Within r²SCAN, Cr5Ge3 (I4/mcm) is found to have a theoretical density of 6.74 g/cm^3, an energy relative to competing phases of -12 meV/atom, a crystal binding energy relative to isolated atoms of 3.65 eV per atom and a DOS at the Fermi level of 0.62 per eV per atom. dirubidium chromium tetrachloride (Rb2CrCl4) (P2_1/c) was studied in r²SCAN+rVV10, where its theoretical density equals 2.92 g/cm^3, its energy relative to competing phases equals 49 meV/atom and its crystal binding energy relative to isolated atoms equals 3.46 eV per atom. Experiment gives Rb2CrCl4 (phase not stated) a density of 2.91 g/cm³. PbSn(BO3)2 (R-3) was studied in r²SCAN+U, where its theoretical density equals 6.08 g/cm^3 and its energy relative to competing phases equals -2 meV/atom. Ni3CoO4 (R-3m) was studied in r²SCAN, where its theoretical density equals 6.80 g/cm^3, its energy relative to competing phases equals 32 meV/atom and its crystal binding energy relative to isolated atoms equals 4.90 eV per atom. BaBi2F8 (Imm2) was studied in PBE, where its theoretical density equals 7.01 g/cm^3, its energy relative to competing phases equals 71 meV/atom and its crystal binding energy relative to isolated atoms equals 4.24 eV per atom. CdVBr4 (P2/m) was studied in r²SCAN, where its theoretical density equals 4.63 g/cm^3, its energy relative to competing phases equals 6 meV/atom and its crystal binding energy relative to isolated atoms equals 3.02 eV per atom. (NH4)2RuCl6 (I4/mmm) was studied in r²SCAN+rVV10, where its theoretical density equals 2.54 g/cm^3, its energy relative to competing phases equals -32 meV/atom and its crystal binding energy relative to isolated atoms equals 3.28 eV per atom. CsAgAu2S2 (Cmcm) was studied in r²SCAN+rVV10, where its theoretical density equals 6.71 g/cm^3 and its energy relative to competing phases equals 71 meV/atom. Within r²SCAN, lithium zirconium nitride (Li2ZrN2) (P-3m1) is found to have a theoretical density of 4.37 g/cm^3 and a crystal binding energy relative to isolated atoms of 5.00 eV per atom. Within r²SCAN+U, Pb2MnWO6 (Fm-3m) is found to have a theoretical density of 9.36 g/cm^3 and an energy relative to competing phases of 44 meV/atom. YFeS2 (I4_122) was studied in r²SCAN, where its theoretical density equals 4.20 g/cm^3 and its crystal binding energy relative to isolated atoms equals 5.13 eV per atom. Within PBE, SrIn2O4 (Fd-3m) is found to have a theoretical density of 5.78 g/cm^3 and a crystal binding energy relative to isolated atoms of 4.59 eV per atom.